| crystal | case | theory | remark | result |
|---|---|---|---|---|
| MoSi2 | (4 3 -3) surface, C11b structure, unreconstructed, vicinal to (110) | RPBE on rescaled PBEsol geometries | not checked against measurements | specific surface energy 2.15 J m-2 |
| Ir(111) (clean surface) | C atom (in C2H6N; bonded to 3 H and N; one of 2 alike) of reacted ZrCp(NMe2)3 (split into C9H17N2Zr (on Ir) and C2H6N (on Ir)), 0.98 nm⁻² coverage | r2SCAN on r2SCAN+rVV10 geometries | other products may be lower | C Bader charge (ground state) 0.39 e; C Bader charge (core-hole state, incl. hole charge) -0.75 e; screening electrons gained by the adsorbate with the core hole (Bader count, which overstates charge transfer) 0.67; initial-state C 1s CLS range over like atoms (max − min) 0.16 eV |